{"formula": "AuCu₂Zn(1 0 0) slab", "sg": "I4̄m2", "case": "9.4 Å thick layer", "xc": "optB88-vdW", "work function Φ [eV]": 4.8}
{"formula": "Nb2Co2In", "sg": "P4/mbm", "case": "(101) surface, 5.6 Å film", "xc": "r2SCAN", "work function Φ [eV]": 3.9}
{"formula": "Mo₂TaW₂(0001) slab", "sg": "R3̄m", "case": "4.6 Å thick layer", "xc": "r2SCAN", "work function Φ [eV]": 3.9}
{"formula": "AlTa₂(0 0 1) slab", "sg": "I4₁/amd", "case": "19.4 Å thick layer", "xc": "v2-sregTM", "work function Φ [eV]": 4.6}
{"formula": "Al₄CoPt₂(0001) slab", "sg": "R3̄m", "case": "20.3 Å thick layer", "xc": "LDA", "remark": "doubtful", "work function Φ [eV]": 4.4}
{"formula": "GaMg₄Sn", "case": "(101)-oriented slab, ~11 Å thick ({111} of the parent cubic lattice)", "xc": "MS1", "work function Φ [eV]": 3.6}
{"formula": "Fe₄GaTi₃(1 1 0) slab", "sg": "P4/mmm", "case": "10.3 Å thick layer", "xc": "r2SCAN", "remark": "doubtful", "work function Φ [eV]": 4.5}
{"formula": "IrPd₂Te₆(101̄0) slab", "sg": "P3̄1m", "case": "12.3 Å thick layer", "xc": "r2SCAN", "work function Φ [eV]": 4.8}
{"formula": "Ca2Rh", "sg": "Fm-3m", "case": "(111) surface, 15.7 Å film", "xc": "r2SCAN", "work function Φ [eV]": 2.6}
{"formula": "LaSn", "case": "(001) film, about 13 Å thick, with Eu for the outermost La", "xc": "PBEsol", "work function Φ [eV]": 3.4}
{"formula": "CaGa₄Ni(0 0 1) slab", "sg": "Pmma", "case": "20.5 Å thick layer", "xc": "BEEF-vdW", "work function Φ [eV]": 3.4}
{"formula": "MgLaPd", "sg": "P-62m", "case": "(10-10) surface, 13.2 Å film", "xc": "r2SCAN", "work function Φ [eV]": 2.7}
{"formula": "FeNiSe₄", "sg": "C2/m", "case": "2D slab, 2-layer stack", "xc": "rVV10", "work function Φ [eV]": 5.3}
{"formula": "Al₃Ti₂", "case": "(100)-oriented slab, ~8 Å slab cut parallel to {110} of the cubic parent structure, with Ge occupying the outermost Al sites", "xc": "LDA", "work function Φ [eV]": 3.8}
{"formula": "AtCaF", "case": "Lu replacing Ca (Lu_Ca) in a sheet, 1 of 8 replaced", "xc": "PBEsol", "work function Φ [eV]": 2.5}
{"formula": "Au₂CaSi₂", "case": "(100)-oriented slab, about 11 Å thick, with nickel in place of the outermost gold", "xc": "r2SCAN", "work function Φ [eV]": 4.0}
{"formula": "Cu₄P₂Y(0 0 1) slab", "sg": "P4₂/mnm", "case": "5.6 Å thick layer", "xc": "PBEsol", "work function Φ [eV]": 4.3}
{"formula": "Al₃Ca₃IrSi₂", "case": "(101̄0)-oriented slab, roughly 12 angstroms thick, using the ordered phase's crystallographic axes, outermost calcium atoms replaced by barium", "xc": "HSE06", "work function Φ [eV]": 2.1}
{"formula": "NY₅(112̄0) slab", "sg": "R3̄m", "case": "5.2 Å thick layer", "xc": "r2SCAN+SOC", "work function Φ [eV]": 3.0}
{"formula": "CoNi₅Pd₂(0 0 1) slab", "sg": "Immm", "case": "22.5 Å thick layer", "xc": "r2SCAN+rVV10", "work function Φ [eV]": 4.6}
{"formula": "IrSrZn₂(101̄0) slab", "sg": "P6₃/mmc", "case": "11.2 Å thick layer", "xc": "MGGAC", "work function Φ [eV]": 3.3}
{"formula": "NV₃Zn₂(0 0 1) slab", "sg": "P4₁32", "case": "4.9 Å thick layer", "xc": "r2SCAN+rVV10", "work function Φ [eV]": 4.2}
{"formula": "IrY₅Zn₄(1 1 0) slab", "sg": "P4/mmm", "case": "9.9 Å thick layer", "xc": "HSE12", "work function Φ [eV]": 3.5}
{"formula": "AlCo₈(1 1 0) slab", "sg": "I4/mmm", "case": "10.5 Å thick layer", "xc": "PBEsol", "work function Φ [eV]": 4.8}
{"formula": "IrPt3", "sg": "P4/nmm", "case": "(100) surface, 5.5 Å film", "xc": "HSEsol", "work function Φ [eV]": 5.8}
{"formula": "NbIrCo", "sg": "P63/mmc", "case": "(11-20) surface, 8.4 Å film", "xc": "r2SCAN+rVV10", "work function Φ [eV]": 4.7}
{"formula": "Hf₃In₂PdPt₂Zn", "case": "(010)-oriented slab, t_film ≈ 13 Å, surface ∥ parent {10-10}_hex, Cd replacing the outermost In", "xc": "PBEsol", "work function Φ [eV]": 4.2}
{"formula": "CaGa₂Pt₂", "case": "(100)-oriented slab, slab thickness of about 8 Å, surface indexed in the ordered cell", "xc": "vdW-DF3-opt2", "work function Φ [eV]": 4.1}
{"formula": "Ta2AuAl", "sg": "P4/mmm", "case": "(110) surface, 8.1 Å film", "xc": "PBEsol", "work function Φ [eV]": 4.1}
{"formula": "ordered Ta₀.₅Nb₀.₅C(1 0 0) slab", "sg": "P4/nmm", "case": "4.7 Å thick layer", "xc": "r2SCAN+SOC", "work function Φ [eV]": 4.1}
{"formula": "Nb₃PdS₆(112̄0) slab", "sg": "R3̄", "case": "8.7 Å thick layer", "xc": "r2SCAN", "work function Φ [eV]": 5.4}
{"formula": "Al₃MnNi₂", "case": "(110)-oriented slab, about 8 Å thick, with gallium in place of the outermost aluminum", "xc": "PBEsol", "work function Φ [eV]": 4.8}